Computed values

formula & space group & method & result & experiment \\
\hline
SrInSi & C2/m, monoclinic & r2SCAN & ħω_p (intraband, unscreened) 4.21 eV; smallest principal Drude plasma energy ħω_p 3.32 eV; lowest plasmon excitation energy 12.12 eV; quasi-static Q_LSPR (−ε1/ε2) at 633 nm 0.02; opaque-surface solar absorptance α_sol 47 %; T_vis of a 10 nm film 37 % & - \\
rhodium & - & r2SCAN & ħω_p (intraband, unscreened) 10.32 eV; lowest plasmon excitation energy 9.12 eV; quasi-static Q_LSPR (−ε1/ε2) at 633 nm 1.2; opaque-surface solar absorptance α_sol 16 %; T_vis of a 10 nm film 10 %; interband ε2 averaged over 800–2500 nm 58 & plasma energy = 4.16 eV (from infrared Drude fit, optical) \\